Compound  Case  Method  Remark  EB(Ni 2p3/2) (EF = 0, calibrated to one experimental line) [eV]
bare NiSi(010), in the setting Pnma, whose b is the shortest axis  surface Ni atom (bonded to 5 Si, and to I of the adsorbate; level with the adsorbate-free surface's top heavy atom) beside intact adsorbed SiI4, coverage 0.89 per nm²  RPBE ΔSCF on r²SCAN+rVV10 geometries  its lab check passed, but had no case like this; the thin slab distorts; the surface is metastable, as it has a lower form; partly dissociated, with a bond stretched by over 18%; its calibration, in a metal, may not carry over; at best metastable, as a reacted form is lower  852.76